Simulation summary

B2GP-PLYP-D3(BJ)//ωB97X-D3(BJ) gives SbF2Br → SbF2 + Br (gas phase) (remark: not checked against measurements) a bond dissociation energy at 0 K of 3.01 eV.